Calculated properties

Q: What does DFT-r2SCAN give for Mn2Si2Th [I4/mmm]?
A: The ρ_calc is 7.49 g/cm³, the decomposition energy (negative if stable) is -105 meV per atom, the cohesive energy of the solid is 4.98 eV per atom and the DOS(EF) is 0.36 per eV per atom.

Task: estimate the DFT-r2SCAN result for K7Bi9O24 [Pm].
Answer: formation enthalpy -1.26 eV per atom

Q: What does DFT-r2SCAN give for lithium tellurate [P2/c]?
A: The formation enthalpy is -1.67 eV per atom.

Task: estimate the DFT-r2SCAN result for Ge4Mg3O18TeZn4 [P3].
Answer: ρ_calc 5.72 g/cm³, decomposition energy (negative if stable) 30 meV per atom and cohesive energy of the solid 4.60 eV per atom